According to RPBE on r2SCAN geometries, Zn impurity in ZrB$_2$ (zirconium diboride) in P6/mmm (rich limits set by the pure elements or spontaneous vacancies, ignoring other compounds) (remark: the same calculation in r2SCAN missed its lab check; may not be converged with the cell's size; this route is in doubt) has an activation energy for Zr-vacancy-mediated diffusion at equilibrium under Zr-rich conditions, referenced to the most stable site of 12.49 eV and a Q (V_Zr mechanism, equilibrium, B-rich, from the most stable site) of 6.51 eV.